Calculated properties

| crystal | space group | functional | result |
|---|---|---|---|
| Hg5S4Te | P3m1 | Stillinger-Weber (force field) | Voigt–Reuss–Hill shear modulus 20.13 GPa; Young's modulus (Voigt–Reuss–Hill average) 54.48 GPa; second-order elastic constant C11 88.13 GPa; second-order elastic constant C12 49.51 GPa; second-order elastic constant C13 46.17 GPa; second-order elastic constant C33 96.60 GPa |
| KLaPo2 | P63/mmc | r2SCAN meta-GGA | ΔH_f -1.51 eV/atom |